Task: estimate the DFT-HSE06 result for Ru4V3Hf in P4/mmm, tetragonal.
Answer: theoretical band gap 0.00 eV

Q: What does r2SCAN0 give for AlBP2 in P-4m2 (on the lattice of AlBAs2)?
A: The theoretical band gap is 2.44 eV.

Q: What does DFT-HSE06 give for InAsO4 in Cmcm, orthorhombic?
A: The theoretical band gap is 3.52 eV.

Task: estimate the HISS result for Ba3SrGa4Si4 in P-6m2 (-1.5% uniaxial strain along [0001]).
Answer: theoretical band gap 0.00 eV